DFT results

HSE06 gives ordered HgS$_{0.75}$Te$_{0.25}$ (Cm, no. 8) (at 4 GPa) a calculated band gap of 0.31 eV.
PBE gives ReMgSr$_{2}$S$_{6}$ (Fm-3m, no. 225) a calculated band gap of 0.00 eV.
HSE06@PBE predicts that Li$_{2}$GeWO$_{6}$ (R-3, no. 148) ((10-10) in-plane biaxial strain of +2.4%) has a calculated band gap of 4.01 eV.
PBE predicts that CsRbMnCl4 (I4mm) (spins ferromagnetic) has a calculated band gap of 1.41 eV.